DFT results

gas-phase reaction Ta(NEt)Et3 → Ta(NEt)HEt2 + C2H4 by ωB97M-V (remark: not checked against measurements; the saddle lies below the separated products) => activation enthalpy at 298 K (one step) 111.6 kJ/mol, Gibbs energy of activation at 298 K and 1 bar (one step) 124 kJ/mol, Gibbs energy of activation at 500 K and 1 bar (one step) 130 kJ/mol, Gibbs energy of activation at 700 K and 1 bar (one step) 135 kJ/mol, activation entropy at 298 K and 1 bar (one step) -41 J/(mol K)
gas-phase reaction SnBr4 + H2O → SnBr3(OH) + HBr by PBE0-D3(BJ) (remark: not checked against measurements; the saddle lies below the separated products; the barrier from the reactants' complex may be much higher) => activation enthalpy at 298 K (one step, from separated reactants) 72.3 kJ/mol, activation entropy at 298 K and 1 bar (one step, from separated reactants) -128 J/(mol K)
gas-phase reaction ZnMe(vinyl) → ZnHMe + C2H2 by CCSD(T)//PBE0-D3(BJ) (remark: not checked against measurements) => activation enthalpy at 298 K (one step) 237.7 kJ/mol
the gas-phase oxidative addition RhCl(CO) + N2H4 → Rh(NH2)2Cl(CO) by r2SCAN-D4//ωB97X-D3(BJ) (remark: the same calculation in ωB97M-V missed its lab check on activation energies; spin-contaminated; a far lower saddle may exist) => activation enthalpy at 298 K (from separated reactants, singlet path) 11.0 kJ/mol
MoCl₄ + H₂O → MoH(OH)Cl₄ (gas phase, oxidative addition) by CCSD(T)//ωB97X-D3(BJ) (remark: the same calculation in ωB97M-V missed its lab check on activation energies; its basis overbinds saddles with such heavy atoms, so the barrier is probably too low) => activation enthalpy at 298 K (from separated reactants, triplet path) 286.4 kJ/mol
gas-phase reaction Rh(MeCp)(chd) → Rh(cyclo[CH2CHCHCHCHCH]) + MeCpH, MeCpH: 1-methylcyclopentadiene, chd: 1,3-cyclohexadiene by r2SCAN-D4//PBE0-D3(BJ) (remark: the same calculation in ωB97M-V missed its lab check on main-group barriers; the saddle lies below the separated products) => activation enthalpy at 298 K (one step) 261.2 kJ/mol
vapor-phase ligand metathesis of PtF₆ with AlCl₃ giving PtClF₅ and AlCl₂F by r2SCAN-D4//ωB97X-D3(BJ) (remark: not checked against measurements; strong spin-orbit coupling is left out) => activation enthalpy at 298 K (from separated reactants, triplet path) -89.0 kJ/mol
gas-phase silylation reaction Pt(CH₂CHCH₂)₂ + SiH₄ → Pt(CH₂CHCH₂)(SiH₃) + CH₃CHCH₂ by PBE0-D3(BJ)//ωB97X-D3(BJ) (remark: not checked against measurements; the saddle lies below the separated products; part of the path wasn't followed, so the barrier may be higher) => activation enthalpy at 298 K (from separated reactants, singlet path) 32.8 kJ/mol
gas-phase reaction Ge(hmds)2 + H2O → Ge(hmds)(OH) + SiMe3(NHSiMe3), hmds: bis(trimethylsilyl)amido by PBE0-D3(BJ) (remark: not checked against measurements; the barrier from the reactants' complex may be much higher) => activation enthalpy at 298 K (one step, from separated reactants) 6.1 kJ/mol, activation entropy at 298 K and 1 bar (one step, from separated reactants) -166 J/(mol K)
gas-phase ligand exchange WH2Cp2 + SiH2Cl2 → WHCp2Cl + SiH3Cl by ωB97M-V//ωB97X-D3(BJ) (remark: not checked against measurements) => activation enthalpy at 298 K (from separated reactants, singlet path) 140.9 kJ/mol
gas-phase reaction Al(iPr-amd)3 + H2O → Al(OH)(iPr-amd)2 + HiPr-amd, iPr-amd: N,N'-diisopropylacetamidinato by PBE0-D3(BJ) (remark: not checked against measurements; the barrier from the reactants' complex may be much higher) => activation enthalpy at 298 K (one step, from separated reactants) 46.2 kJ/mol, activation entropy at 298 K and 1 bar (one step, from separated reactants) -159 J/(mol K)
gas-phase reaction Al(CH3CH(CH2)CH3)Br2 → AlHBr2 + CH3C(CH2)CH3 by r2SCAN+rVV10//PBE0-D3(BJ) (remark: the same calculation in ωB97M-V missed its lab check on main-group barriers; the saddle lies below the separated products) => activation enthalpy at 298 K (one step) 96.1 kJ/mol